Calculated properties

- monoclinic Sr2ErPaS6 (P2_1/c): r2SCAN+rVV10 (remark: 4f levels left out) theoretical least direct gap 2.28 eV, theoretical band gap with spin-orbit coupling 2.04 eV, theoretical least direct gap with spin-orbit coupling 2.04 eV
- Ag$_3$AlTe$_4$ (I$\bar{4}$2m, #121): r2SCAN+rVV10 states at the Fermi level per eV per atom of its element (Ag 4d) 0.31, states at the Fermi level per eV per atom of its element (Al 3p) 0.062, states at the Fermi level per eV per atom of its element (Te 5s) 0.008, states at the Fermi level per eV per atom of its element (Te 5p) 1.10
- Nb$_4$C$_3$N (P2/c, #13): r2SCAN unscreened plasma energy of free electrons 5.16 eV, least unscreened plasma energy over polarisations 4.64 eV, lowest plasmon 18.11 eV, plasmonic quality −ε1/ε2 at 633 nm 0.92, sunlight absorbed by an opaque piece 34 %, daylight through a 10 nm film 36 %
- Rb$_3$Pa$_2$PuO$_9$ (P$\bar{3}$m1, #164): r2SCAN nearest neighbours (Pu–O) 2.15 Å, nearest neighbours (Pa–O) 2.19 Å, nearest neighbours (Rb–O) 3.06 Å